DFT results

Formula, Space group, Theory, Mean atomic volume [Å3/atom]
Sc2TiBe3Si3, P-62m, r2SCAN, 14.2
CrS3V, "R3c, rhombohedral", r2SCAN+rVV10, 17.1